When a surface Mo atom (bonded to H and 10 Mo, and to Si of the adsorbate; level with the adsorbate-free surface's top heavy atom) beside reacted Si(nPr)(OMe)3 (split into C5H13O2Si (on Mo) and CH3O (on Mo)) on clean Mo(110) surface (areal coverage of 0.65 per square nanometer) is calculated with r²SCAN+rVV10 (remark: other products may be lower), the Mo–H bond length is 2.12 Å, the minimum Mo–Mo bond length is 2.62 Å, the upper end of the Mo–Mo bond-length range is 3.23 Å and the distance from surface Mo to the bonded Si atom of the adsorbate is 2.75 Å.